Computed values

Bi$_3$SbTe$_6$ in #8, freestanding sheet, 2-layer-thick film by PBE+D3(BJ) -> cleavage energy E$_{cl}$ 0.48 J/m²
α-titanium nitride bromide in #59, freestanding sheet, 2-layer-thick film by PBE+D3(BJ) -> cleavage energy E$_{cl}$ 0.29 J/m²
ZrSn$_2$S$_6$ in #12, freestanding sheet, 1 monolayer by PBE+D3(BJ) -> cleavage energy E$_{cl}$ 0.33 J/m²
cadmium(II) chloride (CdCl$_2$) in #166, freestanding sheet, 1 monolayer by PET-OMAD-S+D3(BJ) (machine-learned potential) -> cleavage energy E$_{cl}$ 0.28 J/m²